Calculated properties

[r2SCAN+D3(BJ)] monoclinic As2Se3 [#14], +0.75% (010) biaxial strain: calculated E_gap = 1.6 eV; vs measured: unstrained As2Se3 (P21/c): band gap 1.8 eV